With HSE06, we obtain for a (001)-oriented slab of Fe-Pd-Au compound Fe2Pd8Au (≈12-Å-thick layer with the outermost Pd substituted by Ni, indices in the ordered crystal's lattice basis) (remark: doubtful: the cells may be in different spin or electronic states, so their differences needn't come from the stated change) a net magnetization of 0.89 μ_B/atom.
With PBEsol+U, we obtain for plutonium(III) oxyfluoride (PuOF) (P4/nmm, No. 129) a net magnetization of 1.67 μ_B/atom.
With PBEsol, we obtain for the (110) face of Zr-Ti-Fe compound ZrTi2Fe3 (P4/mmm, No. 123) (thickness t = 4.2 Å) a net magnetization of 0.34 μ_B/atom.
Calculations on ordered CrGaSe2.5S0.5 (Cm, No. 8) with vdW-DF2 yield a net magnetization of 0.60 μ_B/atom.
With AM05, we obtain for a (010)-oriented slab of cesium ruthenium oxide (Cs4RuO4) (≈13-Å-thick layer with the outermost O substituted by S, indices in the ordered crystal's lattice basis) (remark: doubtful: the cells may differ in a second way, such as a distortion that only some of them made, so their differences needn't come from the stated change) a net magnetization of 0.13 μ_B/atom.
With PBEsol, we obtain for the (100) face of indium manganese fluoride (InMnF3) (C2/m, No. 12) (thickness t = 10.8 Å) (remark: not the ground state) a net magnetization of 1.00 μ_B/atom.
Calculations on Cs4IrS2O2 (P-1, No. 2) with PBEsol yield a net magnetization of 0.11 μ_B/atom.
With LDA, we obtain for the (11-20) face of Co-Cu compound Co2Cu5 (R-3m, No. 166) (thickness t = 6.2 Å) a net magnetization of 0.47 μ_B/atom.
With HSE06, we obtain for a (010)-oriented slab of barium strontium iron oxide (BaSr2FeO5) (around 12 Å in thickness, indices relative to the ordered structure's axes) a net magnetization of 0.44 μ_B/atom.
Calculations on CrMnRh6 (P4/mmm) with PBEsol yield a net magnetization of 0.43 μ_B/atom.
Calculations on LaMnSbO6 (P312, No. 149) with r2SCAN yield a net magnetization of 0.33 μ_B/atom.
Calculations on the Co-Pt-Ni compound Co3PtNi2 (C2/m, No. 12) with N12 yield a net magnetization of 1.08 μ_B/atom.
With PBEsol, we obtain for the (11-20) face of Rh-Ni-Cu compound RhNiCu2 (R-3m, No. 166) (thickness t = 7.7 Å) a net magnetization of 0.17 μ_B/atom.
With PBEsol, we obtain for a (100)-oriented slab of Ru-Rh compound RuRh3 (~8 Å thick, outermost Ru replaced by Co) a net magnetization of 0.34 μ_B/atom.
With r2SCAN+SOC, we obtain for the MnCu2Al Heusler alloy (110) surface (thickness t = 4.1 Å) a net magnetization of 1.11 μ_B/atom.
With GAM, we obtain for the (100) surface of Fe4Pd5 (I4/mmm) (8.0 Å film) a net magnetization of 1.57 μ_B/atom.
With HSE06, we obtain for the (100) face of neptunium palladium germanide (NpPd2Ge2) (I4/mmm, No. 139) (thickness t = 4.1 Å) a net magnetization of 0.84 μ_B/atom.
Calculations on the (010) face of iron arsenide (Fe5As) (Cmmm, No. 65) (thickness t = 17.8 Å) with BEEF-vdW yield a net magnetization of 1.78 μ_B/atom.
Calculations on magnesium vanadium oxide (MgV2O5) (Cmcm, No. 63) with r2SCAN+D3(BJ) yield a net magnetization of 0.25 μ_B/atom.
Calculations on the (110) face of tetrataenite (FeNi) (thickness t = 8.7 Å) with LDA yield a net magnetization of 1.67 μ_B/atom.
With HSE06, we obtain for the (010) face of Co-Pt-Ni compound CoPt3Ni2 (C2/m, No. 12) (thickness t = 8.0 Å) a net magnetization of 0.93 μ_B/atom.
With PBEsol, we obtain for the (100) surface of Ti6IrCo (I4/mmm) (4.3 Å film) a net magnetization of 0.00 μ_B/atom.
With PBEsol+SOC, we obtain for the (100) face of erbium iron boride (ErFe2B2) (I4/mmm, No. 139) (thickness t = 3.6 Å) a net magnetization of 1.22 μ_B/atom.
With rev-vdW-DF2, we obtain for manganese tin sulfide (MnSnS3) (P2_1/m, No. 11) a net magnetization of 0.83 μ_B/atom.
Calculations on IrPdCo2Si2 (P4mm) with HSE06 yield a net magnetization of 0.50 μ_B/atom.
With r2SCAN+D3(BJ)-ATM, we obtain for strontium titanium oxide (Sr4Ti4O11) (Pmm2, No. 25) a net magnetization of 0.10 μ_B/atom.
With r2SCAN, we obtain for the (10-11) face of zirconium manganese germanide (ZrMn6Ge6) (P6/mmm, No. 191) (thickness t = 11.5 Å) a net magnetization of 1.21 μ_B/atom.
With r2SCAN, we obtain for a (111) film of EuPd3 (about 7 Å thick, with Sc for the outermost Eu) a net magnetization of 0.54 μ_B/atom.
Calculations on the (110) surface of FePt5Zn4 (P4/mmm) (7.9 Å film) with PBEsol yield a net magnetization of 0.34 μ_B/atom.
With SOGGA, we obtain for Mn2Pt6Ni (Fmmm) (remark: not the ground state) a net magnetization of 0.92 μ_B/atom.
Calculations on vanadium manganese germanide (V5Mn6Ge) (Cmmm, No. 65) with r2SCAN+rVV10 (remark: doubtful) yield a net magnetization of 0.43 μ_B/atom.
Calculations on V4Pd4Ag3Au (C2) with r2SCAN (remark: doubtful) yield a net magnetization of 0.25 μ_B/atom.